Simulation summary

Compound, Space group, Theory, Result, experiment
ZrP₂O₇, "P2₁/c, #14", r²SCAN shifted to the HSE06 gap, "refractive index n_b at 589 nm 1.62; n(589 nm, E ⊥ ab) 1.62; index of refraction along a at a wavelength of 589 nm 1.65", -
NaLiSnSe₂, "C2/m, #12", r²SCAN+rVV10 shifted to the HSE06 gap, n(589 nm) at 4° from the a axis 2.78; refractive index n_b at 589 nm 2.80; refractive index at 589 nm nearly normal to the ab plane 3.03, -
KSi₂O₄(OH), "C2/m, #12", r²SCAN shifted to the HSE06 gap, n(589 nm) at 54° from c 1.49; refractive index n_b at 589 nm 1.50; n(589 nm) at 20° from the a axis 1.53, KSi2O4(OH) (orthorhombic): refractive index 1.53 (anisotropic crystal)
K₂Ni(CO₃)(PO₄), "P2₁/m, #11", r²SCAN+U shifted to the HSE06 gap, refractive index n_b at 589 nm 1.58; n(589 nm) at 8° from the a axis 2.48; refractive index at 589 nm nearly normal to the ab plane 3.16, -
BiHgTeI, "P3m1, #156", r²SCAN shifted to the HSE06 gap + spin-orbit coupling, n_⊥c (λ = 589 nm) 3.76; index of refraction for c-polarized light (589 nm) 4.21, -
BiAsO₄, "Cmcm, #63", r²SCAN shifted to the HSE06 gap + spin-orbit coupling, index of refraction along a at a wavelength of 589 nm 2.16; refractive index n_b at 589 nm 2.13; index of refraction for c-polarized light (589 nm) 2.09, "BiAsO4 (tetrarooseveltite, scheelite type, I41/a): refractive index 2.2 (at 589 nm, mean index); BiAsO4 (β, I41/a): refractive index 2.2 (at 589 nm, only one index listed)"
YCrMoO6, P-31c, r²SCAN+U shifted to the HSE06 gap, n_⊥c (λ = 589 nm) 2.43; index of refraction for c-polarized light (589 nm) 2.30, -
CsLaGeSe₄, "P2₁, #4", r²SCAN+rVV10 shifted to the HSE06 gap, refractive index at 589 nm nearly normal to the ab plane 2.41; refractive index n_b at 589 nm 2.55; n(589 nm) at 10° from the a axis 2.56, -
Rb₃IrO₄, "I4/mmm, #139", r²SCAN shifted to the HSE06 gap, n_⊥c (λ = 589 nm) 2.27; index of refraction for c-polarized light (589 nm) 1.69, -
BiSe₂, "C2/m, #12", r²SCAN shifted to the HSE06 gap + spin-orbit coupling, n(589 nm) at 33° from c 4.22; n(589 nm) at 51° from the a axis 4.28; refractive index n_b at 589 nm 4.52, -
TiRuF₆, "R-3, #148", r²SCAN+U shifted to the HSE06 gap, n_⊥c (λ = 589 nm) 3.89; index of refraction for c-polarized light (589 nm) 4.34, -
C₁₆H₁₄N₂O₄, "P-1, #2", r²SCAN+rVV10 shifted to the HSE06 gap, n(589 nm) at 52° from c 1.53; n(589 nm) at 36° from the a axis 1.90; refractive index at 589 nm for light polarized at 25° to b 2.31, -
Rb₃NaIr₂O₈, "C2/m, #12", r²SCAN shifted to the HSE06 gap, n(589 nm) at 18° from the a axis 1.80; refractive index n_b at 589 nm 2.17; n(589 nm) at 14° from c 2.50, -
PbPuO₅, "C2/c, #15", r²SCAN shifted to the HSE06 gap, n(589 nm) at 15° from c 2.74; refractive index n_b at 589 nm 2.88; n(589 nm) at 11° from the a axis 2.92, -
TlGeON, Pca21, r²SCAN+rVV10 shifted to the HSE06 gap, index of refraction along a at a wavelength of 589 nm 2.42; refractive index n_b at 589 nm 2.46; index of refraction for c-polarized light (589 nm) 2.49, -
CeAc₂UO₈, "P2/m, #10", r²SCAN shifted to the HSE06 gap, n(589 nm) at 38° from c 2.20; refractive index n_b at 589 nm 2.37; n(589 nm) at 43° from the a axis 2.43, -
RbKPuF₆, "P-31c, #163", r²SCAN shifted to the HSE06 gap, n_⊥c (λ = 589 nm) 1.42; index of refraction for c-polarized light (589 nm) 1.39, -
Cr(C3H6O)2(SCN)2, P-1, r²SCAN+rVV10 shifted to the HSE06 gap, refractive index at 589 nm for light polarized at 49° to b 1.65; n(589 nm) at 22° from c 1.70; n(589 nm) at 16° from the a axis 2.13, -
C₁₄H₁₃N₅OZn, "P-1, #2", r²SCAN+rVV10 shifted to the HSE06 gap, "n(589 nm) at 10° from the a axis 1.63; n(589 nm) at 14° from c 2.02; RI (λ = 589 nm, close to the ac-plane normal) 2.07", -
Fe₂(TeO₃)₃, "Pnma, #62", r²SCAN+U shifted to the HSE06 gap, index of refraction along a at a wavelength of 589 nm 2.19; refractive index n_b at 589 nm 2.25; index of refraction for c-polarized light (589 nm) 2.17, -
Rb2MnCrS4, Fddd, r²SCAN+rVV10 shifted to the HSE06 gap, index of refraction along a at a wavelength of 589 nm 2.60; refractive index n_b at 589 nm 2.31; index of refraction for c-polarized light (589 nm) 2.21, -
Na₃NdBi₂S₆, "C2/m, #12", r²SCAN shifted to the HSE06 gap, "n(589 nm, E ⊥ ab) 2.69; index of refraction along a at a wavelength of 589 nm 2.96; refractive index n_b at 589 nm 2.96", -
Sc₂PoS₂, "Immm, #71", r²SCAN shifted to the HSE06 gap + spin-orbit coupling, index of refraction along a at a wavelength of 589 nm 3.92; refractive index n_b at 589 nm 3.18; index of refraction for c-polarized light (589 nm) 3.62, -
Cs₂KTl₃Br₆, "C2/m, #12", r²SCAN+rVV10 shifted to the HSE06 gap, index of refraction for c-polarized light (589 nm) 1.94; index of refraction along a at a wavelength of 589 nm 1.97; refractive index n_b at 589 nm 1.99, -